{"formula": "PdNi7", "sg": "P4/mmm", "xc": "r2SCAN", "elastic stiffness coefficient c13 [GPa]": 172.5, "elastic stiffness coefficient c33 [GPa]": 278.9, "elastic stiffness coefficient c44 [GPa]": 131.9, "highest spin magnetic moment among all atomic sites [μ_B]": 0.836, "Poisson's ratio (Hill)": 0.301}
{"formula": "PtNi8", "sg": "I4/mmm", "xc": "r2SCAN", "elastic stiffness coefficient c13 [GPa]": 177.3, "elastic stiffness coefficient c33 [GPa]": 309.1, "elastic stiffness coefficient c44 [GPa]": 136.0, "highest spin magnetic moment among all atomic sites [μ_B]": 0.846, "Poisson's ratio (Hill)": 0.301, "polycrystalline longitudinal sound velocity [km s⁻¹]": 5.702}
{"formula": "Sc2RuPd", "sg": "P4/mmm", "xc": "PBEsol", "elastic stiffness coefficient c13 [GPa]": 92.56, "elastic stiffness coefficient c33 [GPa]": 227.8, "elastic stiffness coefficient c44 [GPa]": 54.94, "Poisson's ratio (Hill)": 0.307, "polycrystalline longitudinal sound velocity [km s⁻¹]": 5.492, "transverse acoustic velocity v_T in polycrystalline form [km s⁻¹]": 2.897}
{"formula": "CsScMnBr6", "sg": "P312", "xc": "PBEsol", "elastic stiffness coefficient c13 [GPa]": 10.42, "elastic stiffness coefficient c33 [GPa]": 16.89, "elastic stiffness coefficient c44 [GPa]": 5.23, "highest spin magnetic moment among all atomic sites [μ_B]": 4.462, "Poisson's ratio (Hill)": 0.326}
{"formula": "MgIn2Ga", "sg": "I-4m2", "xc": "PBEsol", "elastic stiffness coefficient c13 [GPa]": 41.29, "elastic stiffness coefficient c33 [GPa]": 61.64, "elastic stiffness coefficient c44 [GPa]": 10.06, "Poisson's ratio (Hill)": 0.406, "polycrystalline longitudinal sound velocity [km s⁻¹]": 3.156, "transverse acoustic velocity v_T in polycrystalline form [km s⁻¹]": 1.257}
{"formula": "Sc3CoCu2", "sg": "P4/mmm", "xc": "PBEsol", "elastic stiffness coefficient c13 [GPa]": 79.60, "elastic stiffness coefficient c33 [GPa]": 155.6, "elastic stiffness coefficient c44 [GPa]": 49.10, "highest spin magnetic moment among all atomic sites [μ_B]": 0.564, "Poisson's ratio (Hill)": 0.307, "polycrystalline longitudinal sound velocity [km s⁻¹]": 5.496}
{"formula": "Fe2Pt3Ni", "sg": "P4/mmm", "xc": "PBEsol", "elastic stiffness coefficient c13 [GPa]": 176.2, "elastic stiffness coefficient c33 [GPa]": 331.7, "elastic stiffness coefficient c44 [GPa]": 127.9, "highest spin magnetic moment among all atomic sites [μ_B]": 2.889, "Poisson's ratio (Hill)": 0.304, "polycrystalline longitudinal sound velocity [km s⁻¹]": 4.883}
{"formula": "MoRh2Zn", "sg": "P4/mmm", "xc": "PBEsol", "elastic stiffness coefficient c13 [GPa]": 187.7, "elastic stiffness coefficient c33 [GPa]": 304.4, "elastic stiffness coefficient c44 [GPa]": 148.8, "Poisson's ratio (Hill)": 0.290, "polycrystalline longitudinal sound velocity [km s⁻¹]": 5.961, "transverse acoustic velocity v_T in polycrystalline form [km s⁻¹]": 3.242}
{"formula": "AuBi2Te", "sg": "R-3m", "xc": "PBEsol", "remark": "doubtful: it relaxed to a cell whose proportions differ from the given one's by over 8%", "elastic stiffness coefficient c13 [GPa]": 68.58, "elastic stiffness coefficient c33 [GPa]": 92.04, "elastic stiffness coefficient c44 [GPa]": 33.81, "Poisson's ratio (Hill)": 0.397, "polycrystalline longitudinal sound velocity [km s⁻¹]": 2.790, "transverse acoustic velocity v_T in polycrystalline form [km s⁻¹]": 1.155}
{"formula": "NbAu2Ag", "sg": "P4/mmm", "xc": "PBEsol", "elastic stiffness coefficient c13 [GPa]": 148.5, "elastic stiffness coefficient c33 [GPa]": 212.2, "elastic stiffness coefficient c44 [GPa]": 76.09, "Poisson's ratio (Hill)": 0.363, "polycrystalline longitudinal sound velocity [km s⁻¹]": 4.005, "transverse acoustic velocity v_T in polycrystalline form [km s⁻¹]": 1.858}
{"formula": "SnMoO4", "sg": "I41md", "xc": "PBEsol", "remark": "not the ground state", "elastic stiffness coefficient c13 [GPa]": 162.0, "elastic stiffness coefficient c33 [GPa]": 430.6, "elastic stiffness coefficient c44 [GPa]": 95.49, "highest spin magnetic moment among all atomic sites [μ_B]": 1.152, "Poisson's ratio (Hill)": 0.317, "polycrystalline longitudinal sound velocity [km s⁻¹]": 7.167}
{"formula": "Pt3Ni5", "sg": "P4/mmm", "xc": "r2SCAN", "elastic stiffness coefficient c13 [GPa]": 192.2, "elastic stiffness coefficient c33 [GPa]": 260.8, "elastic stiffness coefficient c44 [GPa]": 137.3, "highest spin magnetic moment among all atomic sites [μ_B]": 0.927, "Poisson's ratio (Hill)": 0.319, "polycrystalline longitudinal sound velocity [km s⁻¹]": 4.925}
{"formula": "Ti2InAl", "sg": "P4/mmm", "xc": "PBEsol", "elastic stiffness coefficient c13 [GPa]": 75.60, "elastic stiffness coefficient c33 [GPa]": 183.1, "elastic stiffness coefficient c44 [GPa]": 93.54, "Poisson's ratio (Hill)": 0.257, "polycrystalline longitudinal sound velocity [km s⁻¹]": 5.923, "transverse acoustic velocity v_T in polycrystalline form [km s⁻¹]": 3.387}
{"formula": "V2W", "sg": "P-3m1", "xc": "PBEsol", "elastic stiffness coefficient c13 [GPa]": 202.7, "elastic stiffness coefficient c33 [GPa]": 310.9, "elastic stiffness coefficient c44 [GPa]": 77.10, "Poisson's ratio (Hill)": 0.382, "polycrystalline longitudinal sound velocity [km s⁻¹]": 5.285, "transverse acoustic velocity v_T in polycrystalline form [km s⁻¹]": 2.311}
{"formula": "Fe4CoPd2Ni", "sg": "P4mm", "xc": "PBEsol", "elastic stiffness coefficient c13 [GPa]": 180.1, "elastic stiffness coefficient c33 [GPa]": 277.8, "elastic stiffness coefficient c44 [GPa]": 119.3, "highest spin magnetic moment among all atomic sites [μ_B]": 2.915, "Poisson's ratio (Hill)": 0.320, "polycrystalline longitudinal sound velocity [km s⁻¹]": 5.749}
{"formula": "Fe6AlGaSi4", "sg": "P6/mmm", "xc": "LDA", "elastic stiffness coefficient c13 [GPa]": 101.7, "elastic stiffness coefficient c33 [GPa]": 343.0, "elastic stiffness coefficient c44 [GPa]": 99.32, "frequency of the highest optical mode at Γ in the computed cell [cm⁻¹]": 495.2, "highest spin magnetic moment among all atomic sites [μ_B]": 1.380, "MAE (positive for easy axis) [meV per atom]": 0.123}